Computed values

r2SCAN with HSE06's shift gives amorphous Si83Sr17 oxynitride with 67% N (remark: a learned potential made the glass) a theoretical Tauc bandgap Eg of 4.79 eV and a refractive index (633 nm) of 1.864.
r2SCAN with HSE06's shift predicts that amorphous Y0.7Zr0.18Ti0.12O1.65 (remark: a learned potential made the glass) has a theoretical Tauc bandgap Eg of 4.56 eV and a refractive index (633 nm) of 2.053.
r2SCAN with HSE06's shift gives amorphous Se0.57Te0.2Ge0.17As0.06 (remark: a learned potential made the glass; this method failed a lab check: Tauc gap, between like materials) a theoretical Tauc bandgap Eg of 1.31 eV.
r2SCAN with HSE06's shift gives amorphous Hf0.59Al0.18Zr0.18Ti0.05O1.91 (remark: a learned potential made the glass) a theoretical Tauc bandgap Eg of 4.61 eV and a refractive index (633 nm) of 2.072.
r2SCAN with HSE06's shift gives amorphous Al65B35 oxynitride with 39% N (remark: a learned potential made the glass) a theoretical Tauc bandgap Eg of 5.13 eV and a refractive index (633 nm) of 1.774.
r2SCAN with HSE06's shift gives amorphous Zr0.58La0.3Si0.12O1.85 (remark: a learned potential made the glass) a theoretical Tauc bandgap Eg of 5.27 eV and a refractive index (633 nm) of 2.069.
r2SCAN with HSE06's shift gives amorphous Al0.53La0.38Zr0.09O1.55 (remark: a learned potential made the glass) a theoretical Tauc bandgap Eg of 5.77 eV and a refractive index (633 nm) of 1.879.
r2SCAN with HSE06's shift gives amorphous Zr0.53Nb0.47O2.23 (remark: a learned potential made the glass) a theoretical Tauc bandgap Eg of 4.26 eV and a refractive index (633 nm) of 2.236.
r2SCAN with HSE06's shift predicts that amorphous Ta0.5Te0.5O2.25 (remark: a learned potential made the glass) has a theoretical Tauc bandgap Eg of 3.95 eV and a refractive index (633 nm) of 2.160.
r2SCAN with HSE06's shift predicts that amorphous Se0.39Te0.29Ge0.22Sb0.1 (remark: a learned potential made the glass; this method failed a lab check: Tauc gap, between like materials) has a theoretical Tauc bandgap Eg of 1.02 eV.
r2SCAN with HSE06's shift predicts that amorphous Ba43Nb42La8Si7 oxide (remark: a learned potential made the glass) has a theoretical Tauc bandgap Eg of 4.92 eV and a refractive index (633 nm) of 1.898.
r2SCAN with HSE06's shift predicts that amorphous Si0.62Al0.26Li0.12O1.69 (remark: a learned potential made the glass) has a theoretical Tauc bandgap Eg of 6.70 eV and a refractive index (633 nm) of 1.517.